First-principles data

crystal, space group, system, functional, remark, result
beta-Ga2O3, C2/m, "Mn incorporated on the Ga sublattice, 1×10²⁰ cm⁻³ neutral defects on octahedrally coordinated Ga sites, 4 unpaired spins each", HSE06 (partly with r²SCAN force constants) + T-matrix and Boltzmann transport, the same calculation in r2SCAN missed its lab check; leaves out scattering by the defect's spin or reorientation, average inverse relaxation time for phonon-defect scattering at 1.5 THz 1.6 ns⁻¹; average inverse relaxation time for phonon-defect scattering at 2 THz 5.6 ns⁻¹; average inverse relaxation time for phonon-defect scattering at 3 THz 13 ns⁻¹; average inverse relaxation time for phonon-defect scattering at 4 THz 20 ns⁻¹; average inverse relaxation time for phonon-defect scattering at 6 THz 24 ns⁻¹
3C-CSi, -, "Ca incorporated on the C sublattice, charge state +2, off-center Ca, free-carrier scattering neglected, defect concentration 1×10²⁰ cm⁻³", r²SCAN + T-matrix and Boltzmann transport, this method missed its lab check on dopants that give free carriers; the defect's scattering is probably a little low, average inverse relaxation time for phonon-defect scattering at 2 THz 0.68 ns⁻¹; average inverse relaxation time for phonon-defect scattering at 3 THz 8.9 ns⁻¹; average inverse relaxation time for phonon-defect scattering at 4 THz 310 ns⁻¹; average inverse relaxation time for phonon-defect scattering at 6 THz 120 ns⁻¹; average inverse relaxation time for phonon-defect scattering at 8 THz 170 ns⁻¹; average inverse relaxation time for phonon-defect scattering at 12 THz 170 ns⁻¹
GaInO4Zn, R3m, "Er incorporated on the Ga sublattice, ordered cell, neutral defect density 1e20 cm⁻³", r²SCAN + T-matrix and Boltzmann transport, "this method missed its lab check; the real, disordered material conducts heat much less well", average inverse relaxation time for phonon-defect scattering at 1 THz 0.36 ns⁻¹; average inverse relaxation time for phonon-defect scattering at 1.5 THz 3.2 ns⁻¹
wurtzite OZn, P6_3mc, "Ag incorporated on the Zn sublattice, defect charge -1, concentration 1e20 cm⁻³, carrier-phonon scattering not included", HSE06 (partly with r²SCAN force constants) + T-matrix and Boltzmann transport, the same calculation in r2SCAN missed its lab check on dopants that give free carriers; the defect's scattering is probably a little low; the longest shear waves are probably too slow, average inverse relaxation time for phonon-defect scattering at 0.5 THz 0.11 ns⁻¹; average inverse relaxation time for phonon-defect scattering at 1 THz 3.1 ns⁻¹